[ωB97M(2)//PBE0-D3(BJ)] the gas-phase reaction GaH2(NEt2) → GaH + HNEt2 (remark: not checked against measurements): reaction enthalpy at 298 K = 116.0 kJ/mol
[r2SCAN-D4//ωB97X-D3(BJ)] NH₂⁺ + GeCl₃ + 2e⁻ fragmentation channel of gas-phase GeCl₃(NH₂) under electron impact (remark: not checked against measurements): thermochemical threshold energy at 0 K = 14.37 eV
[r2SCAN+rVV10] an N dangling bond (backed by two Ga and one Al) near the interface of Si3N4 on the polar faces of Al0.25Ga0.75N, 0.8 Å into the Al0.25Ga0.75N from interface 2, the N face, (000-1), of Al0.25Ga0.75N against Si3N4, total charge 0, reaction: N• + H2 → N-H + H (remark: one path at one site in one model; the released atom ends up bonded, not free; not checked against measurements): reaction energy (final less initial state) = -0.54 eV
[RPBE ΔSCF on r2SCAN+rVV10 geometries] bare RuAl(110), surface Al atom (bonded to 6 Ru and 3 Al, and to Cl of the adsorbate; level with the adsorbate-free surface's top heavy atom; one of 2 alike) beside reacted GeCl4 (split into ClGe (on Ru) and 3 × Cl (on Al and Ru)), coverage 1.00 per nm² (remark: its lab check passed, but had no case like this; its calibration, in a metal, may not carry over; other products may be lower): core-level Al 2p3/2 binding energy (from the Fermi level, calibrated to one measured line) = 72.38 eV
[rev-vdW-DF2] clean anatase TiO₂(101) surface, ordered monolayer of the phosphonic acid C12H11O3P (R-PO(OH)2 → RPO3H* + H*, R = biphenyl-4-yl, H* on a surface anion), packing density 3.45 molecules/nm², 2 per supercell (remark: not checked against measurements): reaction energy per molecule (from the uncoated surface and the gas, negative if favourable) = -2.77 eV, reaction energy per area (from the uncoated surface and the gas, negative if favourable) = -9.6 eV/nm²
[PBE0-D3(BJ)//ωB97X-D3(BJ)] gas-phase dissociation SeHEt → SeEt + H (remark: not checked against measurements): bond dissociation energy at 0 K = 3.12 eV
[ωB97M-V//ωB97X-D3(BJ)] gas-phase dissociation SiF2(OtBu)⁺ → SiF2⁺ + OtBu (remark: not checked against measurements): dissociation energy at 0 K = 6.20 eV
[HSE06 ΔSCF on r2SCAN+rVV10 geometries] bare β-Si3N4(0001), C atom (bonded to H and 2 C, and to Si of the surface; one of 2 alike) of intact adsorbed pyridine, coverage 0.67 per nm² (remark: not checked against measurements; the surface is metastable, as it has a lower form): core-level C 1s binding-energy shift (relative to C bonded to H and 2 C in gaseous pyridine, 1.39 and 1.39 Å from its heavy neighbours) = -1.11 eV
[r2SCAN + T-matrix and Boltzmann transport] wurtzite aluminium nitride, Ru substituting for Al (RuAl), q = +1, without phonon-carrier scattering, orientational average (remark: this method missed its lab check on dopants that give free carriers; the defect's scattering is probably a little low): lattice thermal conductivity at 300 K (1e17 defects/cm³) = 342 W/(m K), lattice thermal conductivity at 300 K (1e18 defects/cm³) = 328 W/(m K), lattice thermal conductivity at 300 K (1e19 defects/cm³) = 262 W/(m K), lattice thermal conductivity at 300 K (1e20 defects/cm³) = 131 W/(m K), lattice thermal conductivity at 300 K (1e21 defects/cm³) = 39.3 W/(m K)
[r²SCAN] amorphous oxide with a metal composition of In:Ga:Zn = 1:4:1, Ga atom (bonded to 4 O; to 5 O without the defect; 2.12 Å from the defect) at an O vacancy holding one H (charge +1; as H on metal; the missing O was bonded to 3 Ga; nearest metals Ga at 1.8 Å, Ga at 2.0 Å, Ga at 2.1 Å, Ga at 2.8 Å and Ga at 3.4 Å) (remark: such values missed their lab check; a learned potential made the glass): quadrupole coupling C_Q of ⁷¹Ga = -20.5 MHz, field-gradient asymmetry η = 0.11
[rev-vdW-DF2] dimerized Si(100) slab (2×1 reconstruction, one terminal H per dimer atom), band of the symmetric C-H stretch of CH2 bonded to two C (mixed with the symmetric C-H stretch of CH2 bonded to C and Si; one mode per cell) at the reacting site after the step Si-H* + Si(nPr)(OMe)3 → Si-Si(nPr)(OMe)2* + MeOH, supercell cross-section 1.2 nm² (remark: the product may have lower forms): harmonic wavenumber = 2900 cm-1
[HSE06 on r2SCAN geometries] amorphous In-Ga-Zn oxide (In:Ga:Zn = 3:1:1), O atom (bonded to 3 In and 1 Zn; 3.91 Å from the defect) at interstitial H (charge -1; as H on metal; nearest metals In at 1.9 Å, In at 1.9 Å, Ga at 2.7 Å, Zn at 3.0 Å and Zn at 3.0 Å) (remark: such values missed their lab check; a learned potential made the glass; usually not the lowest form at this charge; includes a lasting rearrangement of the glass): quadrupole coupling C_Q of ¹⁷O = 2.53 MHz
[rev-vdW-DF2] CHOH adsorbed on ethylbenzene-precovered Ru(0001) (1.3 PhEt/nm²), 1.59 nm² cell, PhEt: ethylbenzene (remark: an adsorbed state may be short-lived): net Bader charge on the adsorbate = -0.47 e, work function change on adsorption = -0.10 eV, highest harmonic wavenumber of the adsorbate = 3484 cm-1
[scalar-relativistic r2SCAN] isolated system of one neutral tellurium atom and one neutral mercury atom, lowest-energy electronic state found: energy of the next electron configuration found above the lowest (2.2 Å apart) = 0.71 eV, energy of the next electron configuration found above the lowest (2.4 Å apart) = 0.27 eV, energy of the next electron configuration found above the lowest (2.6 Å apart) = 0.12 eV
[HSE06 on r2SCAN geometries] glassy InGaZnO₄, O atom (bonded to 2 In and 1 Ga; 2.86 Å from the defect) at an O vacancy (charge +2; the missing O was bonded to 2 In and 1 Ga; nearest metals Ga at 2.1 Å, In at 2.5 Å, In at 2.5 Å, Ga at 2.6 Å and Ga at 3.3 Å) (remark: such values missed their lab check; a learned potential made the glass): quadrupole coupling C_Q of ¹⁷O = 5.31 MHz
[RPBE//rev-vdW-DF2] Ti/Al₃Ti(110) adlayer system with atomic Ti on the Al termination, cell cross-section 1.4 nm^2 (remark: not checked against measurements; the surface itself rearranges; the program warned about an electronic state): mean formation energy per adsorbate (17.1 per nm², against Ti(s)) = 0.23 eV, mean formation energy per adsorbate (17.9 per nm², against Ti(s)) = 0.22 eV
[ωB97M-V//ωB97X-D3(BJ)] the gas-phase dissociation Mg(SH)2 → Mg(SH) + SH (remark: not checked against measurements): bond dissociation energy at 0 K = 3.62 eV
[RPBE-D3//r2SCAN+rVV10] W(NtBu)2(NMe2)2 adsorbed on bare bixbyite In2O3(111), molecular adsorbate, areal density 0.56 nm⁻² (remark: not checked against measurements): adsorption energy (negative if bound) = -1.90 eV
[ωB97M-V//ωB97X-D3(BJ)] In(SiH₃)₂⁺ + SiH₃⁻ channel in the electron-impact ion-pair dissociation of gas-phase In(SiH₃)₃ (remark: not checked against measurements): thermochemical threshold energy at 0 K = 7.21 eV
[r2SCAN on r2SCAN+rVV10 geometries] amorphous Y2Si2O7, reaction Y-O + HF → Y-F + H-O of one molecule with one Y-O bond, mean over 3 typical bonds (remark: the same calculation in r2SCAN+rVV10 missed its lab check on reaction energies; a learned potential made the glass; the search is unsure in glasses with a metal; many such bonds gave no path; at some sites the attacked bond doesn't fully break): reaction energy (from the free gas and the empty glass, negative if favourable) = -0.45 eV
[r2SCAN+rVV10] clean m-ZrO₂(1̄11), surface O atom (bonded to 2 Zr, and to Zr of the adsorbate; 0.1 Å above the adsorbate-free surface's top heavy atom) beside reacted Zr(NMe2)4 (split into C6H18N3Zr (on O and Zr) and C2H6N (on Zr)), at a coverage of 0.75/nm² (remark: other products may be lower): shortest bond length O-Zr = 2.08 Å, longest bond length O-Zr = 2.25 Å, bond length O-Zr (to the adsorbate) = 2.01 Å
[r2SCAN ΔSCF on r2SCAN+rVV10 geometries] NiAl(110) (clean surface), F atom (bonded to C; one of 6 alike) of intact adsorbed hexafluoroacetylacetone (enol), at a coverage of 1.08/nm² (remark: not checked against measurements): core-level F 1s binding-energy shift (relative to F bonded to C in gaseous Hhfac, 1.34 Å from its heavy neighbour, after adding the adsorbate-free surface's work function) = -2.17 eV, initial-state part of the F 1s shift (relative to F bonded to C in gaseous Hhfac, 1.34 Å from its heavy neighbour, after adding the adsorbate-free surface's work function) = -0.25 eV, final-state (screening) part of the F 1s shift (relative to F bonded to C in gaseous Hhfac, 1.34 Å from its heavy neighbour, after adding the adsorbate-free surface's work function) = -1.92 eV
[r²SCAN] Al at the Σ13 (320)[001] symmetric tilt grain boundary in fcc Cu, most stable site, one solute atom per 0.69 nm²: shortest Al-Cu distance from the solute = 2.66 Å, Bader charge of the Al solute = 1.37 e, Voronoi volume of the Al solute = 13.6 Å³
[r²SCAN] amorphous oxide with a metal composition of In:Ga:Zn = 1:1:4, O atom (bonded to 1 Ga and 3 Zn; 3.84 Å from the defect) at an O vacancy (charge +2; the missing O was bonded to 2 In and 2 Zn; nearest metals Zn at 2.4 Å, In at 2.4 Å, In at 2.4 Å, Zn at 2.9 Å and Zn at 3.4 Å) (remark: not checked against measurements; a learned potential made the glass; without the cell's charged background, about 0.2 eV higher per unit of positive charge; with the core hole its sign may differ): initial-state O 1s binding-energy shift (relative to its element's mean in the defect-free film) = -0.11 eV, initial-state O 1s binding-energy shift (relative to the same atom without the defect) = -0.12 eV